Measurements on undoped Si3N4 (amorphous) find a band gap of 5.0 eV (approximate value). An Au<sub>Si</sub> center in β-trisilicon tetranitride (1 out of 18) was studied in HISS, where its calculated widest gap near the Fermi level equals 3.220 eV, its calculated gap between filled and empty levels equals 1.795 eV, its net spin moment of the cell equals 1 μB and its largest spin moment on one atom equals 0.275 μB.

An Al<sub>Sc</sub><sup>0</sup> center (site 1 of 2) in Sc<sub>2</sub>GaAl<sub>2</sub>N<sub>5</sub> in Imm2, orthorhombic (supercell of 50 atoms) was studied in HSE06, where its calculated widest gap near the Fermi level equals 3.677 eV and its calculated gap between filled and empty levels equals 3.677 eV.